## LaPd2As2 (I4/mmm), (100) surface, 8.5 Å film
RPBE results
remark: doubtful: it includes the strain energy of another functional's geometry
γ_surf: 0.80 J/m²

## AgCsF3 (#140), (100)-oriented surface, 9.5 Å film
PET-MAD-S 1.6 (machine-learned potential) results
remark: doubtful
γ_surf: 0.38 J/m²

## Ag2Sr (#74), (110)-oriented surface, 10.3 Å film
DFT (PBE) results
γ_surf: 0.69 J/m²

## SnGeSb2 (#122), (110)-oriented surface, 5.7 Å film
DFT (PBEsol) results
γ_surf: 0.26 J/m²

## CoFe4 (#87), (110)-oriented surface, 13.5 Å film
r2SCAN meta-GGA results
remark: doubtful: it includes the strain energy of another functional's geometry
γ_surf: 2.60 J/m²

## Zn4SSe2Te (#156), (11-20)-oriented surface, 6.0 Å film
MACE-MPA-0 (machine-learned potential) results
γ_surf: 0.24 J/m²

## Ti2HfN3 (#139), (110)-oriented surface, 4.4 Å film
PET-OMAD-S (machine-learned potential) results
γ_surf: 1.38 J/m²

## NiPdSi2 (#31), (100)-oriented surface, 5.1 Å film
MACE-MPA-0 (machine-learned potential) results
γ_surf: 1.49 J/m²

## Ba2TiNbS6 (P-3m1), (10-10) surface, 5.8 Å film
WC results
remark: doubtful: it includes the strain energy of another functional's geometry
γ_surf: 0.35 J/m²

## In3As2Sb (#156), (11-20)-oriented surface, 6.6 Å film
MS2 results
remark: doubtful: it includes the strain energy of another functional's geometry
γ_surf: 0.52 J/m²

## WHfO4 (#47), (010)-oriented surface, 17.1 Å film
r2SCAN meta-GGA results
remark: doubtful: it includes the strain energy of another functional's geometry
γ_surf: 1.30 J/m²

## B2 RuTi (#221), (110)-oriented surface, 8.6 Å film
DFT (PBEsol) results
γ_surf: 2.82 J/m²

## Al (Fm-3m), (111) surface, 11.6 Å film
MEAM (force field) results
γ_surf: 0.63 J/m²
experimental value: Al (Fm-3m): mean surface energy 1.1 J/m² (300 K, approximate)

## marcasite FeTe2 (Pnnm), (010) surface, 18.8 Å film
r2SCAN meta-GGA results
remark: doubtful: it includes the strain energy of another functional's geometry
γ_surf: 0.96 J/m²

## low cristobalite (SiO2), (100)-oriented surface, 5.0 Å film
DFT (PBEsol) results
γ_surf: 0.69 J/m²
experimental value: SiO2 (amorphous): mean surface energy 0.259 J/m² (296 K, heat of solution)

## ScCdInO4 (R3m), (11-20) surface, 5.1 Å film
r2SCAN meta-GGA results
γ_surf: 1.22 J/m²

## RuWO4 (#65), (010)-oriented surface, 3.4 Å film
DFT (PBEsol) results
γ_surf: 0.91 J/m²

## MoWN2 (#164), (10-10)-oriented surface, 4.9 Å film
DFT (PBEsol) results
γ_surf: 2.05 J/m²

## Ag2S (Cmcm), (100) surface, 4.6 Å film
r2SCAN meta-GGA results
remark: doubtful: it includes the strain energy of another functional's geometry
γ_surf: 0.31 J/m²

## petříčekite (CuSe2), (010)-oriented surface, 12.2 Å film
DFT (PBE) results
remark: doubtful: it includes the strain energy of another functional's geometry
γ_surf: 0.16 J/m²

## GeHfO4 (#65), (100)-oriented surface, 6.6 Å film
PET-OMat-S (machine-learned potential) results
γ_surf: 0.63 J/m²

## Zr3Hf2N5 (#12), (100)-oriented surface, 13.9 Å film
MACE-MPA-0 (machine-learned potential) results
γ_surf: 2.51 J/m²

## zinc-blende GaSb (#216), (110)-oriented surface, 8.6 Å film
DFT-LDA results
γ_surf: 0.64 J/m²

## ZrSiSe (#129), (100)-oriented surface, 7.2 Å film
r2SCAN meta-GGA results
γ_surf: 1.56 J/m²

## C14 Mg2Ca, (10-10)-oriented surface, 10.8 Å film
DFT (PBEsol) results
γ_surf: 0.71 J/m²

## NbSiAs (P4/nmm), (100) surface, 6.9 Å film
PET-MAD-S 1.6 (machine-learned potential) results
γ_surf: 2.00 J/m²

## ZnMgSSe (#156), (11-20)-oriented surface, 10.1 Å film
PET-OMat-S (machine-learned potential) results
γ_surf: 0.40 J/m²

## Cu6Zn (C2/m), (100) surface, 5.1 Å film
PET-OMat-S (machine-learned potential) results
γ_surf: 1.64 J/m²

## CdMgSSe (#156), (11-20)-oriented surface, 8.3 Å film
r2SCAN meta-GGA results
γ_surf: 0.43 J/m²

## fcc Au, (111)-oriented surface, 9.4 Å film
revPBE results
γ_surf: 0.85 J/m²
experimental value: Au (Fm-3m): mean surface energy 1.41 J/m² (near melting point)

## SnCu2S3 (#9), (010)-oriented surface, 17.1 Å film
SCAN results
remark: doubtful: it includes the strain energy of another functional's geometry
γ_surf: 0.52 J/m²

## GaScMgO4 (#160), (11-20)-oriented surface, 6.6 Å film
SevenNet-0 (machine-learned potential) results
γ_surf: 1.13 J/m²